crystal, system, method, remark, oxygen-17 quadrupolar coupling C_Q [MHz], quadrupole asymmetry parameter η
a-InGaZnO4 obtained at a quenching rate of 270 K ps⁻¹, "O atom (bonded to 2 Ga and 1 Zn; 2.50 Å from the defect) at interstitial H (charge -1; as a hydroxyl; nearest metals Zn at 2.5 Å, In at 2.5 Å, In at 2.7 Å, Zn at 2.7 Å and Zn at 2.8 Å)", DFT (r2SCAN), "such values missed their lab check; a learned potential made the glass; the structure isn't a minimum in HSE06; it may ionize in a larger cell; metals trap two of the electrons, and in HSE06 such forms are almost never as stable as charge +1; includes a lasting rearrangement of the glass", 5.13, 0.30